At the HSE level, a vacancy of Ga next to interstitial H in zinc-blende GaAs in F-43m (charge -1, spin 1/2, about Cs symmetry, nucleus: Ga with 4 As at 2.46 to 2.49 Å, 2.47 Å from the atom with the most spin, mean of 2 alike) (remark: probably depends on the cell's size; the isotropic part lacks core polarization) shows a gallium-69 contact hyperfine constant of 10.3 MHz and a Ga-69 dipolar hyperfine constant A_dip (A∥ = A_iso + 2A_dip) of 10.2 MHz. At the r2SCAN on HSE06 geometries level, Fe on Ga's site in wurtzite GaN in P63mc (charge -1, spin 2, about Cs symmetry, nucleus: Ga with 4 N at 1.90 to 1.96 Å, 3.18 Å from the atom with the most spin, mean of 2 alike) (remark: the isotropic part lacks core polarization; in a test radical the isotropic part was over 25% off the all-electron value) shows a gallium-69 contact hyperfine constant of 3.56 MHz and a Ga-69 dipolar hyperfine constant A_dip (A∥ = A_iso + 2A_dip) of 0.46 MHz. According to PBEsol on HSE06 geometries, the C–H complex (C_O–H_i) in monoclinic Ga2O3 (charge 0, spin 1/2, on the O site with 3 Ga at a mean 1.91 Å, about Cs symmetry, nucleus: Ga with 5 O at 1.94 to 2.08 Å and 1 C at 2.09 Å, 2.09 Å from the atom with the most spin, mean of 2 alike) (remark: this charge is never the stable one; the isotropic part lacks core polarization) has a gallium-69 contact hyperfine constant of 171 MHz and a Ga-69 dipolar hyperfine constant A_dip (A∥ = A_iso + 2A_dip) of 23.3 MHz. At the r2SCAN on HSE06 geometries level, the vacancy–vacancy complex (V_Ga–V_P) in 3C-GaP (charge +1, spin 1/2, about Cs symmetry, nucleus: Ga with 4 P at 2.35 to 2.38 Å, 2.35 Å from the atom with the most spin) (remark: the isotropic part lacks core polarization; in a test radical the isotropic part was over 25% off the all-electron value) shows a gallium-69 contact hyperfine constant of -44.6 MHz and a Ga-69 dipolar hyperfine constant A_dip (A∥ = A_iso + 2A_dip) of -1.71 MHz. According to PBEsol on HSE06 geometries, the W–vacancy complex (W_In–V_Ga) in monoclinic InGaZnO4 in P2/m (Ga and Zn ordered in rows, charge +2, spin 1, on the In site with 6 O at a mean 2.19 Å, about C1 symmetry, nucleus: Ga with 5 O at 1.86 to 2.17 Å, 4.01 Å from the atom with the most spin) (remark: the isotropic part lacks core polarization) has a gallium-69 contact hyperfine constant of -40.8 MHz and a Ga-69 dipolar hyperfine constant A_dip (A∥ = A_iso + 2A_dip) of -0.27 MHz.